First-principles data

## LiMnBiO in #51
HSE06 results
calculated bandgap energy: 0.00 eV

## V$_{2}$Pt$_{3}$ in #71, pressurized to 6 GPa
r²SCAN results
density of states within about 0.2 eV of the Fermi energy: 0.774 states/eV per atom

## CuVO3 in Im-3, +1.6% biaxial strain in the (111) plane
TPSS results
calculated bandgap energy: 0.00 eV

## Sn4AtI7 in Cm, on the lattice of Pb4AtI7
rVV10 results
hole eff. mass (directional harmonic avg.): 0.689 m_e